Relaxed structures from a DFT study of the ligand transfer F* + In(CH3)3 → CH3* + InF(CH3)2, which hands CH3 to a top Si atom (originally bonded to 3 O and 1 F) on amorphous SiO2 with 4.1 F per nm²

They can include metastable forms and reference structures, such as a clean host or a free molecule. Learned potentials proposed many of the starting structures, and made any amorphous part.

A slab (C3F6H15InO54Si29), relaxed in r2SCAN+rVV10 with the first 43 atoms held:
108
Lattice="12.0481 0 0 -0.1842 12.0409 0 0 0 27.5" pbc="T T F"
H 6.495 8.504 6
H 1.397 2.37 6.221
H 5.891 4.253 6.189
H 11.44 11.547 6.235
O 0.269 11.591 6.618
O 0.771 2.226 6.933
O 8.161 3.645 7.092
H 10.633 4.226 7.212
Si 6.606 3.958 7.436
Si 6.571 8.685 7.449
Si 0.771 0.764 7.654
O 7.192 10.182 7.743
H 2.94 4.14 7.884
Si 9.444 3.98 8.027
O 5.941 2.668 8.148
O 7.549 7.546 8.092
O 5.076 8.57 8.086
O 2.237 0.405 8.21
O 6.488 5.182 8.481
O 9.145 0.083 8.704
O 11.695 0.874 8.784
O 9.067 5.368 8.81
O 3.884 10.753 8.875
O 9.703 2.679 8.951
Si 7.654 6.183 8.968
Si 7.948 10.878 9
Si 3.326 0.06 9.347
Si 10.2 1.178 9.301
Si 2.994 4.342 9.335
Si 4.285 9.267 9.312
Si 5.335 2.545 9.649
O 8.806 9.659 9.647
O 4.435 1.199 9.654
O 2.707 5.875 9.705
O 2.968 8.441 9.835
O 4.384 3.811 9.963
O 1.833 3.47 10.075
O 6.863 11.426 10.101
O 7.36 6.45 10.524
O 5.329 9.28 10.562
Si 2.962 7.071 10.73
O 2.308 11.819 10.685
O 6.532 2.605 10.753
O 10.299 1.1 10.918
Si 9.242 9.623 11.224
O 11.585 3.335 11.366
O 4.439 6.919 11.379
Si 1.149 3.297 11.521
O 8.936 3.233 11.64
O 9.223 8.067 11.609
O 10.684 10.261 11.576
Si 7.02 11.508 11.711
Si 10.34 2.443 11.846
O 1.744 7.085 11.796
Si 7.983 7.064 11.885
Si 5.257 8.246 11.855
Si 7.547 2.475 11.973
O 7.843 0.888 12.12
O 8.097 10.372 12.108
Si 2.12 0.345 12.163
O 1.633 1.892 12.152
O 1.531 4.542 12.484
O 6.695 7.853 12.483
O 5.615 11.343 12.48
O 11.453 6.139 12.725
O 0.699 11.502 12.725
Si 1.028 6.046 12.821
O 8.694 6.002 12.874
O 4.33 8.858 13.019
Si 11.353 10.729 12.99
O 3.443 0.292 13.099
O 10.482 2.073 13.407
O 7.02 2.938 13.427
Si 10.118 6.094 13.656
Si 4.68 11.863 13.714
O 10.266 11.583 13.836
H 3.858 3.073 13.877
O 11.648 9.403 13.869
O 1.517 6.407 14.312
O 5.694 0.957 14.502
Si 9.975 0.952 14.456
F 10.181 4.773 14.509
H 3.453 4.648 14.588
O 10.134 7.372 14.642
Si 4.168 9.118 14.599
Si 6.996 1.894 14.678
O 8.391 1.057 14.777
C 3.646 3.6 14.809
O 4.402 10.695 14.798
Si 11.083 8.58 15.14
O 2.714 8.654 15.092
H 1.542 0.06 15.194
H 4.529 3.541 15.449
F 5.258 8.318 15.398
Si 1.733 7.449 15.52
F 10.734 1.194 15.807
In 1.967 2.708 15.867
F 6.834 2.704 16.008
O 0.302 8.036 15.974
C 1.846 0.549 16.122
H 0.042 4.657 16.1
F 10.224 9.501 16.07
H 2.815 0.135 16.408
F 2.377 6.683 16.724
C 0.49 3.973 16.82
H 1.11 0.309 16.888
H 11.745 3.38 17.274
H 0.981 4.571 17.59

A slab (C3F6H15InO54Si29), relaxed in r2SCAN+rVV10 with the first 43 atoms held:
108
Lattice="12.0481 0 0 -0.1842 12.0409 0 0 0 27.5" pbc="T T F"
H 6.495 8.504 6
H 1.397 2.37 6.221
H 5.891 4.253 6.189
H 11.44 11.547 6.235
O 0.269 11.591 6.618
O 0.771 2.226 6.933
O 8.161 3.645 7.092
H 10.633 4.226 7.212
Si 6.606 3.958 7.436
Si 6.571 8.685 7.449
Si 0.771 0.764 7.654
O 7.192 10.182 7.743
H 2.94 4.14 7.884
Si 9.444 3.98 8.027
O 5.941 2.668 8.148
O 7.549 7.546 8.092
O 5.076 8.57 8.086
O 2.237 0.405 8.21
O 6.488 5.182 8.481
O 9.145 0.083 8.704
O 11.695 0.874 8.784
O 9.067 5.368 8.81
O 3.884 10.753 8.875
O 9.703 2.679 8.951
Si 7.654 6.183 8.968
Si 7.948 10.878 9
Si 3.326 0.06 9.347
Si 10.2 1.178 9.301
Si 2.994 4.342 9.335
Si 4.285 9.267 9.312
Si 5.335 2.545 9.649
O 8.806 9.659 9.647
O 4.435 1.199 9.654
O 2.707 5.875 9.705
O 2.968 8.441 9.835
O 4.384 3.811 9.963
O 1.833 3.47 10.075
O 6.863 11.426 10.101
O 7.36 6.45 10.524
O 5.329 9.28 10.562
Si 2.962 7.071 10.73
O 2.308 11.819 10.685
O 6.532 2.605 10.753
O 10.298 1.099 10.918
Si 9.243 9.624 11.225
O 11.581 3.336 11.362
O 4.44 6.918 11.376
Si 1.145 3.296 11.518
O 8.934 3.232 11.643
O 9.223 8.067 11.609
O 10.684 10.262 11.578
Si 7.018 11.506 11.711
Si 10.338 2.442 11.845
O 1.749 7.087 11.802
Si 7.983 7.064 11.884
Si 5.257 8.245 11.854
Si 7.545 2.473 11.975
O 7.839 0.886 12.122
O 1.629 1.893 12.15
O 8.098 10.372 12.109
Si 2.121 0.347 12.163
O 1.525 4.543 12.477
O 6.695 7.853 12.483
O 5.613 11.337 12.479
O 11.452 6.146 12.719
O 0.704 11.5 12.728
Si 1.026 6.047 12.821
O 8.693 6.001 12.873
O 4.329 8.853 13.018
Si 11.358 10.729 12.992
O 3.445 0.303 13.1
O 10.485 2.075 13.405
O 7.018 2.934 13.43
Si 10.119 6.097 13.652
Si 4.679 11.86 13.713
O 10.274 11.585 13.841
O 11.65 9.4 13.869
H 3.31 4.152 14.145
O 1.511 6.39 14.318
O 5.704 0.946 14.503
Si 9.982 0.955 14.457
F 10.189 4.774 14.503
O 10.131 7.372 14.64
Si 4.163 9.114 14.598
Si 7.003 1.888 14.681
O 8.398 1.055 14.778
O 4.388 10.693 14.794
H 4.413 3.051 14.979
C 3.599 3.756 15.119
O 2.712 8.64 15.089
Si 11.083 8.578 15.139
H 1.53 0.198 15.2
F 5.256 8.321 15.401
Si 1.73 7.438 15.522
H 3.948 4.585 15.737
F 10.74 1.205 15.808
F 6.834 2.697 16.009
O 0.3 8.029 15.972
In 1.901 2.789 16.071
F 10.226 9.5 16.07
C 1.812 0.615 16.169
H 11.877 4.576 16.264
H 2.784 0.197 16.436
F 2.367 6.678 16.734
H 1.069 0.301 16.901
C 0.368 3.993 17.013
H 11.696 3.37 17.542
H 0.831 4.69 17.713
